Compound & Symmetry & Case & Functional & Result \\
\hline
Rb2AuBi & Cmcm & Mn substituting for Au, 1 in 8 & r2SCAN+rVV10 & net spin moment of the cell 4 μB; largest spin moment on one atom 4.153 μB \\
Zr$_4$NbPd$_3$ & - & (110) thin film, about 7 Å thick, with Pt for the outermost Pd & mBEEF & work function 4.02 eV \\